When the M-NbGdO4 (010) surface (5.5 Å film) is calculated with PBEsol+SOC, the largest spin moment on one atom is 6.738 μB and the largest orbital moment on one atom, in size is 0.017 μB.